Computed values

intermetallic Au8Al2Bi (C2/m)
functional: DFT (r2SCAN)
calculated band gap with SOC: 0.00 eV

Cu4CoGe2S7 (C2)
functional: DFT (r2SCAN)
shortest Ge–S bond length: 2.22 angstrom
shortest Cu–S bond length: 2.27 angstrom
shortest Co–S bond length: 2.28 angstrom

Mn6Ge2CN (P-4m2)
functional: DFT (r2SCAN)
C 2p electron count per atom (filled states): 3.7
occupied C 2p band center relative to the Fermi level: -4.61 eV
N 2p electron count per atom (filled states): 4.4
occupied N 2p band center relative to the Fermi level: -6.12 eV

tungsten iridium boride W2IrB2 (Immm)
functional: DFT (r2SCAN)
real permittivity ε′ at 633 nm: 0.58
Im(ε) at 633 nm: 30